Task: estimate the ωB97M-V/SMD//B3LYP-D4 result for the aqueous cleavage of the B-N bond of B(OH)2-NHSiH3 (a cluster model of SiBN) by HF with H3O⁺ (3 further explicit waters, etchant at 1 mol/L, its parts already together, associative path) (remark: this method missed its lab check; the change with temperature is unreliable).
Answer: ΔG‡(80 °C, largest rise from reactants or any earlier minimum) 43.7 kJ mol⁻¹ and log10 of the Eyring rate constant per bond (s⁻¹) at 80 °C and 1 M preassociated etchant 6.4

Q: What does DD-PBE0 give for the F_O defect in a-In-Ga-O (In/Ga = 3/1) (at an O site originally bonded to Ga at 1.89 Å, Ga at 1.98 Å, In at 2.15 Å, In at 2.45 Å) (remark: a learned potential made the glass; not checked against measurements; one site in one model)?
A: The (-1/+1) defect level below the bottom of the conduction band is -1.28 eV.

Q: What does LC-ωPBE-D3(BJ)/SMD//B3LYP-D4 give for Si-O cleavage by HF(aq) in SiH2(SiH3)-OH (cluster model of Si) (3 further explicit waters, etchant at 1 mol/L, associative path) (remark: this method missed its lab check; in ωB97M-V/SMD it lies below a neighboring minimum, so is no barrier from that side)?
A: The free energy of activation from the separated reactants to the first transition state at 25 °C (Si–F bond formation with 2 hydrogen transfers) is 53.6 kJ mol⁻¹ and the ΔG(TS2, 2 H transfers) vs. separated reactants at 25 °C is 51.9 kJ mol⁻¹.

Q: What does r²SCAN give for an O atom (bonded to 3 Ga; to 3 Ga and 1 Zn without the defect; 2.71 Å from the defect) at an O vacancy (charge +2; the missing O was bonded to 1 In and 2 Ga; nearest metals Ga at 2.6 Å, In at 2.7 Å, Ga at 3.1 Å, Ga at 3.3 Å and Zn at 3.4 Å) in amorphous In-Ga-Zn oxide (In:Ga:Zn = 1:4:1) (remark: such values missed their lab check; a learned potential made the glass; includes a lasting rearrangement of the glass)?
A: The ¹⁷O quadrupolar coupling constant C_Q is 5.87 MHz and the electric field gradient asymmetry parameter is 0.71.

Task: estimate the PBE0-D3(BJ)//ωB97X-D3(BJ) result for gaseous Bi(vinyl) (name: vinylbismuth) (remark: the singlet is spin-contaminated, so the true gap is probably about twice this).
Answer: S–T gap E_singlet − E_triplet (without ZPVE) 0.30 eV

Task: estimate the a collision-limit estimate on r²SCAN-D4//PBE0-D3(BJ) result for the gas-phase reaction Cu(acac)(py) → Cu(acac) + pyridine (acac: acetylacetonato, py: pyridine) (remark: not checked against measurements).
Answer: log₁₀ of the upper-bound high-pressure-limit rate coefficient in s⁻¹ at 200 °C 1.8, log₁₀ of the upper-bound high-pressure-limit rate coefficient in s⁻¹ at 300 °C 4.7 and log₁₀ of the upper-bound high-pressure-limit rate coefficient in s⁻¹ at 400 °C 6.8

Task: estimate the optB88-vdW//r²SCAN+rVV10 result for the reaction OH* + PhSH → SPh* + H2O (PhSH = benzenethiol) on methylated amorphous SiO2 (a model of SiOCH), with 2.8 Si-CH3 and 1.4 OH per nm² (1.45 nm² cell) (remark: r2SCAN+rVV10 missed its lab check on barriers; one patch of a glass that a learned potential made; the slab may have a lower form).
Answer: activation energy from the adsorbed state 1.92 eV and ETS relative to the separated reactants 0.90 eV

Q: What does r²SCAN + Boltzmann transport with electron-phonon scattering give for trigonal BaSi2 (space group P-3m1) (remark: this method missed its lab check on Hall coefficients for a constant mean free path)?
A: The ordinary Hall coefficient R0 at 295 K in a weak field parallel to a (negative for electron-like carriers) is -4.79 ×10⁻¹⁰ m³/C, the low-field ordinary Hall coefficient RH at 295 K for B ∥ c is -6.50 ×10⁻¹⁰ m³/C, the ordinary Hall effect (OHE) coefficient averaged over orientations at 295 K (weak field, negative for electrons) is -5.36 ×10⁻¹⁰ m³/C and the Hall mobility μH limited by electron-phonon scattering (T = 295 K, from orientationally averaged quantities) is 17 cm² V⁻¹ s⁻¹.

Q: What does LAK + Boltzmann transport with a constant mean free path give for PbTa3S6 (space group P63/mcm) (r2SCAN structure) (remark: not checked against measurements)?
A: The three-axis average of the transverse orbital MR at a field-mean free path product of 100 T nm is 1.6 %, the three-axis average of the transverse orbital MR at a field-mean free path product of 1000 T nm is 35 %, the three-axis-averaged longitudinal orbital magnetoresistance at Bλ = 100 T·nm is 0.049 % and the three-axis-averaged longitudinal orbital magnetoresistance at Bλ = 1000 T·nm is 0.35 %.

Q: What does r²SCAN+rVV10 give for cluster of 4 Rh atoms on Ru(0001) (unreacted with the surface) (remark: this method missed its lab check; a larger cell may hold a lower, longer shape; the program warned about an electronic state)?
A: The energy of the heaped or upright form less the flat-lying form is 1.55 eV.

Task: estimate the ωB97M-V//ωB97X-D3(BJ) result for the gas-phase dissociative ionization e⁻ + VI3 → VI2⁺ + I + 2 e⁻ (remark: not checked against measurements; includes a large, rough spin-orbit shift).
Answer: thermodynamic threshold energy at 0 K 10.58 eV

Task: estimate the r²SCAN result for an O atom (bonded to 3 In and 1 Ga; 2.62 Å from the defect) at interstitial H (charge -1; as H on metal; nearest metals In at 1.9 Å, In at 2.0 Å, Zn at 3.1 Å, Zn at 3.2 Å and In at 3.3 Å) in amorphous phase of In-Ga-Zn-O with 2:1:2 cation stoichiometry (remark: not checked against measurements; a learned potential made the glass; the structure isn't a minimum in HSE06; usually not the lowest form at this charge; without the cell's charged background, about 0.2 eV higher per unit of positive charge; with the core hole its sign may differ).
Answer: initial-state contribution to the O 1s binding energy shift from the average over O atoms in the defect-free film -0.01 eV and initial-state O 1s core-level binding energy shift relative to the same atom in the defect-free structure 0.01 eV

Task: estimate the r²SCAN on r²SCAN+rVV10 geometries result for a P atom (bonded to 3 C and Au) of gaseous trimethyl(trimethylphosphine)gold (AuMe3(PMe3)) (isolated molecule).
Answer: Bader atomic charge q(P) in the electronic ground state 1.85 e and Bader atomic charge q(P) in the core-hole final state, hole charge counted 0.45 e

Task: estimate the r²SCAN ΔSCF on r²SCAN+rVV10 geometries result for a C atom (bonded to H and 2 C; one of 2 alike) of gaseous 1,3-butadiene (isolated molecule).
Answer: binding energy Eb of the carbon 1s level with respect to the vacuum level on a scale anchored to one measured peak 290.81 eV, EB(C 1s) − EB(C 1s of C bonded to 4 H in gas-phase CH4) -0.03 eV, C 1s initial-state shift vs. C bound to 4 H in CH4(g) 0.88 eV and final-state effect on the C 1s core-electron binding energy shift from C bonded to 4 H in gaseous CH4 -0.91 eV

Task: estimate the LDA result for phosphorus-substituted Al0.75Sc0.25N in the wurtzite structure at an anion-site concentration of 8.33% (stress-free, one quasi-random Al36Sc12P4N44 cell, uniform polarization reversal through the layered hexagonal structure) (remark: the same calculation in r2SCAN+rVV10 missed its lab check; real films switch at far lower fields).
Answer: ideal coercive field from the steepest point of the switching energy profile, forward 20.0 MV/cm and ideal coercive field from the steepest point of the switching energy profile, backward 18.1 MV/cm

Q: What does r²SCAN+rVV10 give for the reaction GeH4(g) → GeH3* + H* (dissociative adsorption) at two neighbouring top atoms (bare Si and bare Si) on H-covered Si(111) surface, apart from the reacting sites (1.15 nm² cell)?
A: The d_Ge-Si (new bond, final state) is 2.38 Å and the d_H-Si (new bond, final state) is 1.49 Å.